DFT results

compound & symmetry & functional & remark & net moment [μB/atom] \\
\hline
FOY & P$\bar{3}$m1, trigonal & r2SCAN meta-GGA & - & 0.00 \\
GeIO$_6$Tl & P312, trigonal & r2SCAN meta-GGA & - & 0.00 \\
Hf$_5$Ir$_2$Pt$_9$ & C2/m, monoclinic & r2SCAN meta-GGA & - & 0.00 \\
high-temperature BLaO$_3$ & - & r2SCAN+rVV10 & - & 0.00 \\
CoNiSc & P3m1, trigonal & r2SCAN meta-GGA & the magnetic order is undecided & 0.44 \\
AsLa$_2$RuSi & P4/nmm, tetragonal & r2SCAN meta-GGA & the magnetic order is undecided & 0.07 \\
AlNi$_2$Si$_3$ & Pn$\bar{3}$m, cubic & r2SCAN meta-GGA & - & 0.00 \\
CdI2-type Se$_2$Sn & - & optB86b-vdW & - & 0.00 \\
Ge$_2$PbRh$_3$ & P6/mmm, hexagonal & r2SCAN meta-GGA & - & 0.00 \\
CCuY & P4$_2$/mmc, tetragonal & r2SCAN meta-GGA & - & 0.00 \\
Rb2LiTlCl6 & Fm-3m & r2SCAN+rVV10 & - & 0.00 \\
MgO$_4$Te & P2$_1$/c, monoclinic & r2SCAN+rVV10 & - & 0.00 \\